Computed values

1. Ru segregated at the Σ5 (210)[001] symmetric tilt grain boundary in fcc Rh, Γ = 1/0.81 atoms/nm²: PBEsol (remark: only its sign in r2SCAN was checked against measurements) solute-induced change in the work of separation per solute atom in the Rice-Wang model, solute staying where cleavage leaves it (negative = embrittling) 0.25 eV
2. H in an interstitial site of the (112) symmetric tilt grain boundary about [1-10] in θ-CuAl₂, Γ = 1/0.83 atoms/nm²: RPBE (remark: not checked against measurements; the fracture surfaces are metastable) effect of solute on work of separation, per solute atom, Rice-Wang (positive = cohesion-enhancing, negative = embrittling), ground-state solute site on either fracture surface -0.72 eV